First-principles data

1. KTlCa2Br6 (R3, rhombohedral), in the unit cell of KTlPb2Br6: DFT-PBEsol effective mass of electrons 0.77 m0
2. NaO2Br (C2/c): v2-sregTM effective mass of electrons 0.75 m0
3. ScGaNb2O8 (P-1, triclinic), +3% isotropic strain within the (010) plane: DFT-PBEsol (remark: doubtful) effective mass of electrons 3.04 m0
4. Pd2TeSeO6 (Cm), +2% uniaxial strain along [010]: mBEEF (remark: doubtful) effective mass of electrons 0.99 m0
5. CaMgYTaO6 (F-43m): DFT-PBEsol (remark: doubtful: two programs disagree under PBEsol) effective mass of electrons 0.91 m0
6. B5PAs3Sb (R3m, rhombohedral), +1% isotropic strain within the (0001) plane: TASK effective mass of electrons 0.31 m0
7. C5H13N3O3 (P-1, triclinic), under biaxial strain of +2% in the (001) plane, other dimensions fixed: r2SCAN+D3(BJ) (remark: doubtful: a control may not isolate what it is meant to, or may not be quite as described) effective mass of electrons 7.36 m0
8. C12H16Cl4N2O6Pt (P-1, triclinic), under 4 GPa pressure: HISS effective mass of electrons 1.49 m0
9. La2S2HF (P-6m2, hexagonal), in the unit cell of La2Se2HF: hybrid DFT (HSE06) effective mass of electrons 0.44 m0
10. Sn2LaTaO6 (R-3): TASK effective mass of electrons 1.00 m0
11. CaLi4Sb2 (R-3m, rhombohedral): DFT-PBEsol effective mass of electrons 0.35 m0
12. AgRa2ReO6 (Fm-3m): DFT-PBEsol effective mass of electrons 3.36 m0
13. TiSHCl (R3m, rhombohedral): mBJ effective mass of electrons 2.59 m0
14. AgNa2Cl3 (P-3m1): AK13 effective mass of electrons 0.94 m0
15. alpha-Si3N4 (P31c, trigonal): DFT (r2SCAN) effective mass of electrons 0.69 m0; vs experiment: Si3N4 (amorphous): electron mass 0.5 m_e (film, approximate value)
16. WAlO4 (C2/m, monoclinic), -1.2% isotropic strain within the (001) plane: DFT (r2SCAN) (remark: doubtful) effective mass of electrons 3.33 m0